Q: What does RPBE on rescaled rev-vdW-DF2 geometries give for a single antimony solute atom on a substitutional site 4.0 Å below the (110) surface of rhodium (remark: the same calculation in rev-vdW-DF2 missed its lab check on pure metals)?
A: The E_subst for Sb replacing Rh, with μ(Sb) = E(SbH3, gas) − (3/2)E(H2, gas) and μ(Rh) = E(solid Rh) per atom is -1.45 eV and the E_seg (vs. equivalent site 5.2 Å deep, negative when this site is preferred) is -0.07 eV.

Task: estimate the transition-state theory on HSE06-D3(BJ)//r2SCAN+rVV10 result for methylsilane adsorbed on bare (100)-oriented Si surface reconstructed into a p(2×2) pattern of tilted dimers (1.18 nm² surface unit cell) (remark: not checked against measurements).
Answer: molecular desorption activation energy from the local Arrhenius slope at 250 °C 0.65 eV, log10 of the first-order rate constant for molecular desorption in s⁻¹ at 150 °C 7.9, log10 of the first-order rate constant for molecular desorption in s⁻¹ at 250 °C 9.4, log10 of the first-order rate constant for molecular desorption in s⁻¹ at 350 °C 10.4 and log10 of the first-order rate constant for molecular desorption in s⁻¹ at 450 °C 11.1

Q: What does DFT-PBEsol give for polar orthorhombic (Pca21) HfO2 ((111) film at -3% biaxial strain, single domain, axis 1 the long one and 3 along the polarization as counted from fluorite) (remark: not checked against measurements)?
A: The elastic constant C44 is 95 GPa, the elastic constant C55 is 104 GPa and the elastic constant C66 is 147 GPa.

Q: What does rev-vdW-DF2 give for the band of the bend of OH bonded to Si (mixed with the Si-O stretch of OH bonded to Si; one mode per cell) at the reacting site after the step O-H* + SiHCl3 → O-SiHCl2* + HCl on amorphous SiO2 with 4.1 OH per nm² (1.5 nm² cell) (remark: not checked against measurements; one small patch, and a learned potential made the glass; the product may have lower forms)?
A: The integrated IR absorption intensity per cell, polarised along the surface normal is 71 km/mol.